Computed values

crystal, symmetry, system, method, remark, result
hydrolysis of the Si–O bond of Si(CH3)2(OH)-OSiH3 (a low-k organosilicate cluster model) in aqueous solution, -, "model with 3 extra explicit waters, reacting associatively in pure water", ωB97M-V/SMD//B3LYP-D4, this method missed its lab check, "ΔG(separated reactants → reactant complex) at 25 °C 17.6 kJ/mol; G_rel of the intermediate (adduct, 25 °C, separated reactants as reference) 129.3 kJ/mol; relative free energy of the product complex (PC) at 25 °C, with the sum of the isolated reactants set to zero 28.8 kJ/mol"
zero-bias MIM junction of FE Hf0.5Zr0.5O2(111) (Pca2_1) with Ru(0001) on both sides, -, "6 cation planes thick, ordered alloy, hcp Ru strained to fit the film, abrupt single-domain model, polarization counted from cubic fluorite, polarized from bottom to top, with one added O atom just above cation plane 5 from the bottom (by its place in the cubic fluorite), one per 45 Å², neutral cell", LDA on r2SCAN+rVV10 geometries, not checked against measurements, "formation energy of the added O (relative to O2 at 0 K, uncorrected) 0.73 eV"
self-supporting (112)-cut sheet of tetragonal anatase (I41/amd) TiO2 made up of 6 layers of cations, -, "biaxial strain ε = -2%, bare surfaces", one-shot HSE06 on r2SCAN+rVV10 orbitals and geometries, not checked against measurements; these methods wrongly put other TiO2 phases below rutile, energy relative to the bulk rutile (P42/mnm) phase without strain 199.4 meV per cation; energy of the equally strained crystal that it was cut from relative to the bulk rutile (P42/mnm) phase without strain -71.7 meV per cation
gas-phase reaction LaMe3 → LaMe2 + Me, -, -, PBE0-D3(BJ), -, "La-L bond length in the reactant (L = leaving ligand, bound through C) 2.460 Å; total Wiberg-Mayer bond order to the leaving ligand 0.88; relaxed force constant of the dissociating bond 121 N/m; Σq_Bader over the atoms of the leaving ligand, reactant state -0.63 e; electronic dissociation energy to frozen fragments 302 kJ/mol"
Ta2AlC MAX phase, P63/mmc, -, RPBE, not checked against measurements, "total Fermi surface area, summed over both spins 22.3 Å⁻²; mean Fermi velocity v_F 6.42 ×10⁵ m/s; DOS at E_F 0.361 states/(eV atom)"
gas-phase reaction S(OMe)2 → SH(OMe) + HCHO, -, -, transition-state theory on ωB97M-V//PBE0-D3(BJ), not checked against measurements; spin-contaminated, base-10 logarithm of the high-pressure limiting rate constant (in s⁻¹) at 200 °C -25.1; base-10 logarithm of the high-pressure limiting rate constant (in s⁻¹) at 300 °C -18.4; base-10 logarithm of the high-pressure limiting rate constant (in s⁻¹) at 400 °C -13.7
gaseous IrCl2Br2, -, name: dibromodichloroiridium, binary-encounter-Bethe (BEB) theory on Hartree-Fock orbitals with an ωB97M-V threshold, not checked against measurements; its ionization threshold is unsure; Hartree-Fock's electronic state may differ from DFT's; a ground state's spin is unsure, total electron-impact ionization cross section at 70 eV 17.7 Å²; total electron-impact ionization cross section at 100 eV 17.0 Å²; total electron-impact ionization cross section at 200 eV 13.3 Å²; total electron-impact ionization cross section at 500 eV 7.75 Å²; total electron-impact ionization cross section at 1000 eV 4.68 Å²
gas-phase formation of Ir(SiH2Cl)(acac)Cl(CO)2 from Ir(acac)(CO)2 and SiH2Cl2 via oxidative addition, -, acac: acetylacetonate, r2SCAN-D4//ωB97X-D3(BJ), the same calculation in ωB97M-V missed its lab check on transition metals' reaction enthalpies, enthalpy change from reactants to products at 298 K -5.9 kJ/mol
three-coordinated Si dangling-bond site (all three neighbours Si) near the interface of HfO2/SiO2 on a Si(001) substrate, -, "0.6 Å into the Si from interface 4, the lower (001) face of Si against SiO2, total charge 0, reaction: Si-H + H2O → Si-OH + H2", r2SCAN+rVV10, one path at one site in one model; an end point may not be fully relaxed; the path dips below its start; not checked against measurements, "energy of the reaction's starting structure, taking the isolated uncharged passivated site plus H2O in vacuum as zero 0.01 eV"
Si(111) surface capped with one H per outermost atom and then modified by adding HF at an areal density of 1.7 nm⁻², -, "recoil ejection of SiHF2 from the surface, center-of-mass impulse on SiHF2 along the outward normal, with its Si atom 0.65 Å below the highest atom and 1 Si-Si bond to the substrate, cell area 1.15 nm², T = 0 K", DFT (r2SCAN), this method missed its lab check on differences between elements' cohesive energies, unrelaxed removal energy of neutral SiHF2 (all atoms fixed) 2.98 eV
TiCl4 precursor or reactant on a fluorinated monoclinic HfO2(-111) surface with 18.3 fluorine atoms per nm², -, 0.76 intact molecules per nm², RPBE-D3//r2SCAN+rVV10, "not checked against measurements; partly dissociated, with a bond stretched by over 18%; the surface is metastable, as it has a lower form; a bond of the surface opens", "energy of adsorption, negative when adsorption is favorable -0.37 eV"
Si2N2O with an amorphous structure, -, "reaction Si-N + H2O → Si-OH + H-N of one molecule with one Si-N bond, averaged over 3 representative bonds", r2SCAN+rVV10, "barely checked against measurements; a learned potential made the glass; probably about 0.2 eV too low, to judge by coupled cluster on molecules; at some sites the attacked bond doesn't fully break", transition state energy E_TS (referenced to the free gas and pristine glass) 2.29 eV
SiI3CH3* on Cu(111), -, -, rev-vdW-DF2, -, "d_min(I–Cu), adsorbate I to surface Cu 2.88 Å; C–H bond length in the adsorbate 1.10 Å; C–Si bond length in the adsorbate 1.88 Å; largest Si-I bond length inside the adsorbate 2.52 Å"
pre-reactive complex for the protonolysis reaction TiBr4 + CH3OH → Ti(CH3O)Br3 + HBr in the gas phase, -, 2S+1 = 1, ωB97X-D3(BJ), -, distance between the Ti and Br atoms whose bond is broken in the reaction 2.37 Å; bond order (Mayer) of the Ti–Br bond broken on going from reactants to products 1.07; distance between the H and O atoms whose bond is broken in the reaction 0.97 Å; bond order (Mayer) of the H–O bond broken on going from reactants to products 0.94; separation of the titanium and oxygen atoms between which the reaction forms a bond 2.22 Å; Mayer bond order of the new Ti–O bond made by the reaction 0.33
gas-phase dissociation ZnH(OiPr) → ZnH + OiPr, -, -, r2SCAN-D4//ωB97X-D3(BJ), not checked against measurements, bond dissociation energy at 0 K 3.62 eV
(0001)-oriented wurtzite-type Al0.67Sc0.33N between Ru(0001) electrodes at zero bias, -, "thickness: 8 cation planes, alloy ordering: zigzag chains of the minority cation, electrodes: hcp Ru strained to the film, model: abrupt, single-domain", r2SCAN+rVV10, not checked against measurements, P_z(film center)/P_z(bulk) 102 %
"SiF4 adsorbed on the clean, buckled-dimer Ge(100)-p(2×2) surface", -, 0.78 intact molecules per nm², RPBE-D3//r2SCAN+rVV10, the same calculation in r2SCAN+rVV10 missed its lab check, "energy of adsorption, negative when adsorption is favorable -0.25 eV"
a single Mo adatom on Rh(111) with a quarter monolayer of Cl, -, -, DFT-PBEsol, "the same calculation in r2SCAN+rVV10 missed its lab check on metal adatoms; the added element's arrangement is assumed; one such structure, met by chance", E_ads (free-atom reference) after it has entered or rearranged the surface -6.371 eV
a-InGaZnO4 at a low density of 5.24 g/cm³, -, "O vacancy (charge +1; the missing O was bonded to 2 Ga and 1 Zn; nearest metals Zn at 1.8 Å, Ga at 1.8 Å, Ga at 2.8 Å, Ga at 3.7 Å and In at 3.9 Å)", hybrid DFT (HSE06), not checked against measurements; a learned potential made the glass, energy relative to the average of the two neighboring charge states (positive if this form is never stable) 0.95 eV
the gas-phase dissociative electron attachment e⁻ + Hf(iPr)(OMe)3 → Hf(OMe)3⁻ + iPr, -, -, B2GP-PLYP-D3(BJ)//ωB97X-D3(BJ), not checked against measurements, 0 K thermochemical limit for the reaction 2.61 eV
cubic scandium trialuminide (Al3Sc), "Pm-3m, No. 221", "vacancy-mediated Ge diffusion, Al-substitutional, in a pair with V_Al, rich limits at Δμ_i = 0 or zero vacancy formation energy, whichever is reached first, without other compounds", PBEsol on r2SCAN geometries, the same calculation in r2SCAN missed its lab check; diffusion in real samples may be far faster, Al-rich activation energy for diffusion via equilibrium vacancies 2.47 eV; Sc-rich activation energy for diffusion via equilibrium vacancies 1.84 eV
the reaction Rh(Me-amd)* → Rh* + Me-amd* on Al/Rh-terminated RhAl(110), -, "Me-amd: N,N'-dimethylacetamidinate", rev-vdW-DF2, -, "rhodium-nitrogen distance in the activated complex (bond being broken) 2.93 Å; modulus of the imaginary harmonic frequency of the transition structure on a rigid slab 11 cm⁻¹; net atomic Bader charges summed over the adsorbate in the transition state -1.66 e; ZPE correction to E_a,fwd -0.02 eV"
the gas-phase ion-pair formation e⁻ + PH2(tBu) → PH2⁻ + tBu⁺ + e⁻, -, -, ωB97M-V//ωB97X-D3(BJ), not checked against measurements, 0 K thermochemical limit for the reaction 8.17 eV
reaction MoH2Cp2* + H* → MoHCp2* + H2* on Si-terminated Mo3Si(110), -, -, rev-vdW-DF2, -, "molybdenum-hydrogen distance in the activated complex (bond being broken) 2.02 Å; d_TS(H–H) of the forming bond 1.26 Å; modulus of the imaginary harmonic frequency of the transition structure on a rigid slab 607 cm⁻¹; net atomic Bader charges summed over the adsorbate in the transition state -0.38 e; ZPE correction to E_a,fwd -0.07 eV"
pristine TiN (100) facet, -, "surface Ti atom (bonded to 5 N, and to O of the adsorbate; level with the adsorbate-free surface's top heavy atom; one of 2 alike) beside reacted HCOOH (split into CHO2 (on Ti) and H (on N)), coverage 0.86 × 10¹⁴ cm⁻²", PBEsol ΔSCF on r2SCAN+rVV10 geometries, "its lab check passed, but had no case like this; its calibration, in a metal, may not carry over; other products may be lower", "Ti 2p3/2 binding energy (referenced to the Fermi level, calibrated to one measured line) 454.96 eV"
"Ru(0001), with a quarter layer of O in hcp hollows (2×2)", -, "C atom (bonded to O and 2 C) of intact adsorbed hexafluoroacetylacetone (enol), coverage 0.99 per nm²", PBEsol ΔSCF on r2SCAN+rVV10 geometries, not checked against measurements, "core-level C 1s binding-energy shift (relative to C bonded to O and 2 C in gaseous Hhfac, 1.31, 1.36 and 1.52 Å from its heavy neighbours, after adding the adsorbate-free surface's work function) -3.18 eV"
single P-for-Si substitution 4.6 Å deep in the Si/Ti-terminated C54-TiSi2(131) slab, -, indexed with a < b < c, r2SCAN+rVV10 on rescaled rev-vdW-DF2 geometries, the same calculation in rev-vdW-DF2 missed its lab check on pure metals, substitution energy E_sub with PH3 gas minus 3/2 H2 as the P reservoir and solid Si as the Si reservoir -0.64 eV
fluorinated silicate glass (SiOF) containing 7 at.% F (Si36F8O68 cell), -, "reaction Si-F + HCl → Si-Cl + HF of one molecule with one Si-F bond, averaged over 3 representative bonds", PBE0-D3(BJ) on r2SCAN+rVV10 geometries, "barely checked against measurements; the glass is a bond-switching model; probably about 0.2 eV too low, to judge by coupled cluster on molecules", transition state energy E_TS (referenced to the free gas and pristine glass) 1.65 eV; transition-state energy above the molecule's lowest state beside the bond 1.99 eV
amorphous ZrO2 between TiN(001) electrodes, -, Ti atom (bonded to 6 N at 2.09 to 2.13 Å; 4.2 Å into the electrode from the electrode's outer plane) in a stack, DFT (r2SCAN), "one small model of the interface; the stack has a lower, rebuilt form", ground-state QTAIM charge of Ti 1.83 e
the transition state of the gas-phase ligand exchange NbBr5 + SiH3N(CH3)2 → Nb(N(CH3)2)Br4 + SiH3Br, -, singlet path, ωB97X-D3(BJ), -, imaginary frequency magnitude 134 cm⁻¹; overall charge on the first reactant's atoms by Hirshfeld (stockholder) partitioning 0.07 e
gas-phase reaction TiI3 → TiI2 + I, -, -, a collision-limit estimate on ωB97M(2)//PBE0-D3(BJ), not checked against measurements, upper limit of log10 k∞ (k∞ in s⁻¹) at 200 °C -15.0; upper limit of log10 k∞ (k∞ in s⁻¹) at 300 °C -9.5; upper limit of log10 k∞ (k∞ in s⁻¹) at 400 °C -5.6
Ti impurity at the Sigma 3 (112) symmetric tilt boundary about [1-10] in bcc Mo, -, areal solute density 1/0.73 nm⁻², DFT (r2SCAN), this method missed its lab check, "solute binding energy at the most stable site relative to a substitutional site in bulk Mo, negative if bound 0.13 eV"